{"compound": "IrMoTaTi", "system": "(110) film, approx. thickness 9 Å, Co instead of the outermost Ir", "method": "HSE06", "work function [eV]": 4.54}
{"compound": "Y6GaAs2", "system": "(10-10) film, about 14 Å thick (on the ordered crystal's own axes), with Lu for the outermost Y", "method": "HSE06", "work function [eV]": 2.95}
{"compound": "CuSn2", "space_group": "Pnma", "system": "(100) surface, 8.0 Å film", "method": "PBEsol", "remark": "doubtful", "work function [eV]": 4.21}
{"compound": "AgY4Zn", "space_group": "No. 123", "system": "(110) slab, slab thickness = 5.0 Å", "method": "LDA", "work function [eV]": 3.32}
{"compound": "AgIn2PSe2", "space_group": "I-4m2", "system": "(100) surface, 6.3 Å film", "method": "MS1", "work function [eV]": 4.51}
{"compound": "GePtSr", "space_group": "No. 198", "system": "(001) slab, slab thickness = 13.2 Å", "method": "r2SCAN", "work function [eV]": 3.30}
{"compound": "Bi2HgSn2", "space_group": "No. 127", "system": "(100) slab, slab thickness = 12.9 Å", "method": "vdW-DF-cx", "work function [eV]": 3.81}
{"compound": "CdMgO6Zn4", "system": "(100) film, t_film ≈ 13 Å, surface ∥ parent {001}_tet, Cu replacing the outermost Zn", "method": "PBEsol", "remark": "doubtful", "work function [eV]": 5.43}